First-principles data

low-density amorphous structure of InGaZnO4 at 5.24 grams per cubic centimetre, H atom (neighbours Ga at 1.57 Å (which has 3 O); nearest O at 2.40 and 2.65 Å) at interstitial H (charge -1; as H on metal; nearest metals Ga at 1.6 Å, Ga at 2.5 Å, In at 2.7 Å, Ga at 3.2 Å and Ga at 3.8 Å) / HSE06 on r2SCAN geometries (remark: such values missed their lab check, which had only other elements; a learned potential made the glass; usually not the lowest form at this charge) / quadrupolar coupling C_Q(²H): 0.078 MHz / electric-field-gradient (EFG) asymmetry η: 0.02
gaseous TiOCl, name: chlorooxotitanium / ωB97M-V//ωB97X-D3(BJ) (remark: not checked against measurements; unsure, as CCSD(T) disagrees) / IP_vert: 8.79 eV
amorphous In-Zn-O with In:Zn = 1:2, In atom (bonded to 5 O; 3.78 Å from the defect) at interstitial H (charge -1; as H on metal; nearest metals Zn at 1.7 Å, Zn at 1.8 Å, In at 2.1 Å, Zn at 3.1 Å and Zn at 3.7 Å) / r2SCAN meta-GGA (remark: such values missed their lab check, which had only other elements; a learned potential made the glass; usually not the lowest form at this charge) / QCC C_Q for In-115: -108 MHz / electric-field-gradient (EFG) asymmetry η: 0.53
diamond cubic Si, Mo_Si defect, lowest-energy structure taken separately for each charge / DD-r2SCAN / Ω_rel for q = -1 with EF at the valence-band maximum: 4.3 Å3 / V_rel (q = -1, EF = CBM): 7.0 Å3 / minimum dE_f/dε over defect orientations for biaxial tensile strain in the (001) plane, q = -1, EF at the VBM: -47 meV/% / (dE_f/dε_∥)_max over orientations, (001) biaxial strain, tension positive, q = -1, EF = E_VBM: -6 meV/% / strain derivative of the defect formation energy for uniaxial stress along [110] (tensile strain positive), charge state -1, EF at the VBM, minimum over defect orientations: -22 meV/% / max. dE_f/dε over orientations (uniaxial stress ∥ [110], tensile ε > 0, q = -1, EF = E_VBM): -3 meV/%
gas-phase reaction GeF4(SMe2) → GeF4 + Me2S / ωB97M(2)//PBE0-D3(BJ) (remark: not checked against measurements) / bond dissociation energy at 298 K (as an enthalpy): 40.2 kJ/mol
isolated neutral Al–Ti atom pair, lowest-energy electronic state found / scalar-relativistic r2SCAN / HOMO level at 1.6 Å separation: -3.73 eV / HOMO level at 1.8 Å separation: -3.87 eV / HOMO level at 2 Å separation: -3.92 eV / HOMO level at 2.2 Å separation: -3.90 eV
amorphous Zr2Al2O7, reaction Al-O + NH3 → Al-NH2 + H-O of one molecule with one Al-O bond, at one 1.85 Å bond picked as typical, with the attacked Al bonded to 6 O, and the leaving O to 2 Al and 1 Zr at angles of 111° and 114° to the bond, in the product / r2SCAN+rVV10 (remark: a learned potential made the glass; other bonds change too; the attacked bond doesn't fully break) / q_Bader(attacked Al): 2.51 e / q_Bader(leaving O): -1.50 e / partial charge (Bader) on the molecule's N: -1.60 e / partial charge (Bader) on the transferred H: 0.64 e
anatase cell of 8 TiO2 units with 1 Sr and 2 Ta occupying Ti positions, lowest-energy arrangement identified, zero stress, space group P1, ideal anatase setting with a ≤ b, monodomain, clamped (constant-strain) response at 0 K / DFT (PBEsol) (remark: the same calculation in r2SCAN+rVV10 missed its lab check; the cell is polar, so this may be a frozen ferroelectric's response) / average static dielectric constant: 41.6 / static dielectric constant along a: 35.7 / b-axis static k value: 63.0 / static relative permittivity along the c axis: 26.2
pseudomorphic Al0.5Ga0.5N/GaN(0001), mean line of the regular Al atoms inside the Al0.5Ga0.5N in a stack / r2SCAN ΔSCF on HSE06 geometries (remark: one small model of the interface; the alloy is an ordered stand-in) / Al 2p BE referenced to the GaN VBM (calibrated to a single experimental peak): 72.25 eV
Ir on free-standing pristine 1L 1H-MoS2 under +6% biaxial strain (tensile) / rev-vdW-DF2 on r2SCAN+rVV10 geometries (remark: not checked against measurements) / through-plane migration barrier across the sheet from the deepest site: 1.41 eV
Ta-doped SnO2 (P42/mnm, 4.17% of Sn sites substituted, 1.1×10²¹ cm⁻³), periodically doped with neutral impurities, r2SCAN cell parameters from before doping, excluding SOC / TASK on r2SCAN geometries (remark: not checked against measurements) / VBM shift upon doping, with host-core alignment: -0.046 eV / spectral weight retained by the valence band edge: 99 % / tantalum character of the valence band edge: 0.0 % / CBM energy of the doped crystal relative to the pristine CBM, after alignment at the host cores: 0.062 eV / Bloch spectral weight of the CB edge: 97 % / CBM weight on Ta: 1.2 %
rocksalt MgO, As_O defect, zero net charge, N↑ − N↓ = 1 / HSE06 hybrid DFT / distance between As and its 6 nearest Mg neighbours: 2.31 Å / As–Mg stretching force constant for the 6 nearest Mg neighbors: 10.5 eV/Å²